Computed values

RPBE predicts that a 6-atom Mn cluster on Rh(111) (lowest form found, unreacted with the surface) (remark: the same calculation in r2SCAN+rVV10 missed its lab check) has a binding energy per atom against isolated adatoms (positive if bound) of 0.21 eV, an energy to detach one atom as an isolated adatom of 0.31 eV, a binding energy per atom against free atoms (positive if bound) of 3.27 eV, an energy to split into adsorbed clusters of 4 and 2 atoms of 0.51 eV and an energy to split into adsorbed clusters of 3 and 3 atoms of 0.42 eV.
DFT-PBEsol gives a 3-atom In cluster on Si(111), with one CH3 on each top Si atom (lowest form found, unreacted with the surface) (remark: the same calculation in r2SCAN+rVV10 missed its lab check) a binding energy per atom against isolated adatoms (positive if bound) of 0.95 eV, an energy to detach one atom as an isolated adatom of 1.53 eV and a binding energy per atom against free atoms (positive if bound) of 1.17 eV.
RPBE predicts that a 3-atom Ti cluster on Ag(111) (lowest form found, unreacted with the surface) (remark: the same calculation in r2SCAN+rVV10 missed its lab check) has a binding energy per atom against isolated adatoms (positive if bound) of 1.01 eV, an energy to detach one atom as an isolated adatom of 1.80 eV, an energy per atom relative to the bulk metal of 1.65 eV and a binding energy per atom against free atoms (positive if bound) of 3.16 eV.
rev-vdW-DF2 gives Pd_6 on ML 1T-PtSe₂ (lowest-energy structure found, unreacted with the surface) (remark: the same calculation in r2SCAN+rVV10 missed its lab check; rests on an intact structure that is metastable against reacting with the surface) a binding energy per atom against isolated adatoms (positive if bound) of 0.35 eV, an energy to detach one atom as an isolated adatom of 0.56 eV, an energy per atom relative to the bulk metal of 1.22 eV, a binding energy per atom against free atoms (positive if bound) of 2.81 eV, an energy to split into adsorbed clusters of 4 and 2 atoms of 0.82 eV and an energy to split into adsorbed clusters of 3 and 3 atoms of 0.81 eV.
RPBE predicts that a 2-atom Ru cluster on Ru(0001), with a full layer of H in fcc hollows (most stable isomer identified, with any surface reaction) (remark: the same calculation in r2SCAN+rVV10 missed its lab check; it reacts with the surface, and a lower structure may well be missing) has a binding energy per atom against isolated adatoms (positive if bound) of 0.68 eV.
rev-vdW-DF2 gives a 4-atom Fe cluster on bare AlN(10-10) (lowest form found, unreacted with the surface) (remark: the same calculation in r2SCAN+rVV10 missed its lab check; the flat form isn't level) a binding energy per atom against isolated adatoms (positive if bound) of 0.98 eV, an energy to detach one atom as an isolated adatom of 1.44 eV, an energy per atom relative to the bulk metal of 1.51 eV, a binding energy per atom against free atoms (positive if bound) of 3.52 eV and an energy to split into adsorbed clusters of 2 and 2 atoms of 0.90 eV.
RPBE predicts that a 3-atom Mg cluster on bare β-Mo₂N(001) (lowest-energy structure found, unreacted with the surface) (remark: the same calculation in r2SCAN+rVV10 missed its lab check) has a binding energy per atom against isolated adatoms (positive if bound) of 0.25 eV, an energy to detach one atom as an isolated adatom of 0.45 eV, an energy per atom relative to the bulk metal of -0.07 eV and a binding energy per atom against free atoms (positive if bound) of 1.41 eV.
DFT-PBEsol predicts that Zn_4 cluster on the bare (0001) surface of θ-TaN with Ta as the outermost layer (lowest-energy structure found, unreacted with the surface) (remark: the same calculation in r2SCAN+rVV10 missed its lab check; a larger cell may hold a lower, longer shape) has a binding energy per atom against isolated adatoms (positive if bound) of 0.00 eV, an energy to detach one atom as an isolated adatom of 0.02 eV, an energy per atom relative to the bulk metal of -0.49 eV, a binding energy per atom against free atoms (positive if bound) of 2.07 eV and an energy to split into adsorbed clusters of 2 and 2 atoms of 0.10 eV.
DFT-PBEsol predicts that Fe_5 on clean MgO(100) (lowest-energy structure found, unreacted with the surface) (remark: the same calculation in r2SCAN+rVV10 missed its lab check) has a binding energy per atom against isolated adatoms (positive if bound) of 1.78 eV, an energy per atom relative to the bulk metal of 2.20 eV, a binding energy per atom against free atoms (positive if bound) of 3.45 eV and an energy to split into adsorbed clusters of 3 and 2 atoms of 3.36 eV.
rev-vdW-DF2 gives a cluster of 2 Nb atoms on a WS₂ monolayer (lowest-energy structure found, unreacted with the surface) (remark: the same calculation in r2SCAN+rVV10 missed its lab check; the intact adatom is only metastable) a binding energy per atom against isolated adatoms (positive if bound) of 1.38 eV and an energy to detach one atom as an isolated adatom of 2.76 eV.
r2SCAN+rVV10 predicts that Zn_6 on clean GaAs(110) (lowest-energy structure found, unreacted with the surface) (remark: this method missed its lab check; the flat form isn't level) has a binding energy per atom against isolated adatoms (positive if bound) of 0.09 eV, an energy to detach one atom as an isolated adatom of 0.32 eV, an energy per atom relative to the bulk metal of 0.57 eV, a binding energy per atom against free atoms (positive if bound) of 1.11 eV, an energy to split into adsorbed clusters of 4 and 2 atoms of 0.57 eV and an energy to split into adsorbed clusters of 3 and 3 atoms of 0.25 eV.
r2SCAN+rVV10 predicts that Sb_3/β-Si₃N₄(10-10), NH₂ density 4.5 nm⁻², NH density 4.5 nm⁻² (lowest-energy structure found, unreacted with the surface) (remark: this method missed its lab check) has a binding energy per atom against isolated adatoms (positive if bound) of 1.73 eV and a binding energy per atom against free atoms (positive if bound) of 2.14 eV.